{"formula": "InCdLiSe3", "sg": "Cm", "xc": "DFT (r2SCAN)", "volume [Å³ per atom]": 27}
{"formula": "V2Sc(110) surface", "sg": "I4/mmm", "case": "4.5 Å slab", "xc": "DFT (r2SCAN)", "surface energy [J/m²]": 1.8}
{"formula": "NbFrF6(11-20) surface", "sg": "R-3", "case": "8.1 Å slab", "xc": "DFT-PBEsol", "mean distance to the nearest neighbour [Å]": 2.051, "distance between the film's outermost nuclei [Å]": 6.937, "shortest distance between two atoms [Å]": 1.884}
{"formula": "ordered Ge2.5Si4.5C", "sg": "Pmm2", "case": "neutral missing Si atom (site 6 of 6), 32-atom simulation cell", "xc": "DFT (LDA)", "density of states within about 0.4 eV of the Fermi level [states/eV per atom]": 0.176}
{"formula": "Mo3VTa2(101) surface", "sg": "P4/mmm", "case": "6.0 Å slab", "xc": "r2SCAN+SOC", "work function [eV]": 3.8}
{"formula": "lead hafnate(110) surface", "sg": "C2/m", "case": "14.9 Å slab", "xc": "BEEF-vdW", "electron affinity [eV]": 2.5}
{"formula": "Ta2CSb2", "sg": "R-3m", "case": "2D slab, 2-layer stack", "xc": "HSE06+D3(BJ)", "computed band gap [eV]": 0.0}
{"formula": "ordered In0.6Al0.4N", "sg": "Imm2", "case": "neutral missing In atom (site 2 of 2), supercell size: 30 atoms, reference: pure elements", "xc": "hybrid DFT (HSE06)", "remark": "doubtful: it includes the strain energy of another functional's geometry", "formation energy [eV]": 6.3}
{"formula": "Sn2OF5", "sg": "C2/m", "case": "P substituting for O, 1 in 4", "xc": "hybrid DFT (HSE06)", "remark": "doubtful: it includes the strain energy of another functional's geometry", "substitution energy [eV]": 5.2}
{"formula": "CrCoP2", "sg": "P21/m", "xc": "DFT (r2SCAN)", "density of states within about 0.2 eV of the Fermi level [states/eV per atom]": 0.572}
{"formula": "Ni3RuSi4", "sg": "R3", "case": "Ge dopant on a Si site (next to 6 Ni, 1 Ru and 6 Si), 1/16 substitution", "xc": "DFT (r2SCAN)", "lattice constant a [Å]": 6.363, "lattice constant c [Å]": 7.947, "mean distance from the doped site to its 13 nearest neighbours [Å]": 2.635, "change in volume per atom [%]": 0.750}
{"formula": "CsNa5Bi2", "sg": "P3m1", "case": "(11-20) surface, 13.6 Å film", "xc": "DFT (r2SCAN)", "remark": "doubtful: it includes the strain energy of another functional's geometry", "surface energy [J/m²]": 0.3}
{"formula": "SnCuScSe2Te(010) surface", "sg": "Cmcm", "case": "13.4 Å slab", "xc": "hybrid DFT (HSE06)", "computed smallest direct gap [eV]": 0.549}
{"formula": "SnSc8Sb5", "sg": "I-4", "case": "neutral N at an interstitial site, supercell size: 28 atoms, reference: pure elements", "xc": "DFT-PBEsol", "formation energy [eV]": -0.6}
{"formula": "MgCaS2", "case": "film, in (001) orientation,, thickness t ≈ 8 Å (ordered-cell indices), Mn substitution at the outermost Mg sites", "xc": "DFT (r2SCAN)", "magnetic moment [μB per atom]": 0.8}
{"formula": "Ni5Mn2Ge", "sg": "Pbam", "xc": "DFT-PBEsol", "lattice constant a [Å]": 5.005, "lattice constant b [Å]": 9.942, "lattice constant c [Å]": 3.634}